{"compound": "Sc4Ir5In", "space_group": "R-3m", "method": "PBE", "E_f [eV per atom]": -0.86}
{"compound": "CoAlSi (cobalt aluminum silicide)", "space_group": "F-43m", "method": "r2SCAN+rVV10", "E_f [eV per atom]": -0.32}
{"compound": "inverse Heusler Mn2RuSn", "space_group": "F-43m", "method": "r2SCAN", "E_f [eV per atom]": -0.13}
{"compound": "Ca4U2O9 (calcium uranium oxide)", "space_group": "Cc", "method": "r2SCAN", "E_f [eV per atom]": -3.47}
{"compound": "Rb4VO3Br2", "space_group": "Cmcm", "method": "r2SCAN+U", "E_f [eV per atom]": -2.05}
{"compound": "C15 Os2La", "space_group": "Fd-3m", "method": "r2SCAN", "E_f [eV per atom]": -0.03}
{"compound": "intermetallic Ca3MgPb2", "space_group": "I-42d", "method": "r2SCAN", "E_f [eV per atom]": -0.57}
{"compound": "intermetallic Sc2Bi", "space_group": "P63/mmc", "system": "non-spin-polarized", "method": "r2SCAN", "E_f [eV per atom]": -0.45}
{"compound": "UAsS", "space_group": "I4/mmm", "method": "r2SCAN", "E_f [eV per atom]": -1.46}
{"compound": "intermetallic Mn2WAl", "space_group": "Fm-3m", "method": "r2SCAN", "E_f [eV per atom]": -0.08}
{"compound": "Ta8W3Re5Se2 (tantalum tungsten rhenium selenide)", "space_group": "P4mm", "method": "r2SCAN+rVV10", "E_f [eV per atom]": -0.38}
{"compound": "VMn2Co3As3", "space_group": "Imm2", "method": "r2SCAN", "E_f [eV per atom]": -0.35}
{"compound": "intermetallic Zr6RuZn2", "space_group": "P-62m", "method": "r2SCAN", "E_f [eV per atom]": -0.25}
{"compound": "K2CuAlSb2 (potassium copper aluminum antimonide)", "space_group": "Pmma", "system": "non-spin-polarized", "method": "PBE", "E_f [eV per atom]": -0.30}
{"compound": "Ca2ZrBr6 (calcium zirconium bromide)", "space_group": "P21/m", "method": "r2SCAN+rVV10", "E_f [eV per atom]": -1.98}
{"compound": "Sr2Os3B5 (strontium osmium boride)", "space_group": "C2", "method": "PBE", "E_f [eV per atom]": -0.31}
{"compound": "RbLuSe2 (rubidium lutetium selenide)", "space_group": "P63/mmc", "method": "r2SCAN+rVV10", "E_f [eV per atom]": -1.97}
{"compound": "MnV4N5 (manganese vanadium nitride)", "space_group": "Cmcm", "method": "r2SCAN", "E_f [eV per atom]": -1.15}
{"compound": "NiCrO3 (nickel chromium oxide)", "space_group": "R3c", "method": "r2SCAN+U+rVV10", "E_f [eV per atom]": -1.69}
{"compound": "Y3InN (yttrium indium nitride)", "space_group": "Pm-3m", "method": "PBE", "E_f [eV per atom]": -1.03}
{"compound": "LiMnRuBr6 (lithium manganese ruthenium bromide)", "space_group": "P312", "method": "r2SCAN+U+rVV10", "E_f [eV per atom]": -0.95}
{"compound": "Li2YSi2 (lithium yttrium silicide)", "space_group": "I4/mmm", "method": "PBE", "E_f [eV per atom]": -0.50}
{"compound": "K2MnSe2 (potassium manganese selenide)", "space_group": "Ibam", "method": "PBE", "E_f [eV per atom]": -0.98}
{"compound": "NaSbTe2", "space_group": "R-3m", "method": "r2SCAN", "E_f [eV per atom]": -0.54}